Simulation summary

Task: estimate the HSE06 result for a Cs<sub>3</sub>IrH<sub>6</sub>(1 1 0) slab (Fm-3m, #225) (slab thickness = 12.7 Å).
Answer: surface formation energy 0.3 J m-2

Q: What does MGGAC give for a (001) surface slab of RhPt<sub>2</sub> (~12 Å thick, outermost Pt replaced by Ir)?
A: The electronic DOS in a window of about ±0.2 eV centered on the Fermi energy is 1.653 states/eV per atom.

Task: estimate the BEEF-vdW result for a Cu<sub>2</sub>GaAsSe<sub>4</sub>(1 0 0) slab (I-42m, #121) (slab thickness = 14.2 Å) (remark: doubtful: it includes the strain energy of another functional's geometry).
Answer: surface formation energy 0.5 J m-2

Task: estimate the HSE06 result for a neutral indium antisite on the gallium site (site 3 of 3) in In<sub>4</sub>Ga<sub>3</sub>AlSb<sub>8</sub> (Cm, #8) (32-atom supercell, referenced to the pure elements) (remark: doubtful: it includes the strain energy of another functional's geometry).
Answer: ΔE<sub>f</sub> 0.0 eV

Q: What does r²SCAN give for In<sub>3</sub>Al<sub>2</sub>P<sub>2</sub>N<sub>2</sub>As (Pm, #6)?
A: The V/N is 19 Å3/atom.

Q: What does PBEsol give for a La<sub>4</sub>YSe<sub>5</sub>(0 0 1) slab (I4/m, #87) (slab thickness = 6.0 Å)?
A: The electronic DOS in a window of about ±0.2 eV centered on the Fermi energy is 0.473 states/eV per atom.

Q: What does HSE06 give for a HgP<sub>2</sub>(11-20) slab (Cm, #8) (slab thickness = 10.0 Å) (remark: doubtful: it includes the strain energy of another functional's geometry)?
A: The surface formation energy is 0.4 J m-2.

Task: estimate the r2SCAN+D3(BJ) result for a free-standing 2D crystal of TiCl<sub>3</sub> (C2/c, #15) (layer number N = 1).
Answer: ionisation energy 5.7 eV